DFT results

AM05 gives Tl3SbS4 (I-43m) a ΔEf of -0.2 eV/atom.